orthorhombic HfZr2Ti3Sn3 (No. 38) was studied in BLYP (remark: doubtful: it includes the strain energy of another functional's geometry), where its mixing enthalpy with respect to P-62m ZrTiSn and P-62m HfTiSn equals 0.212 meV atom⁻¹.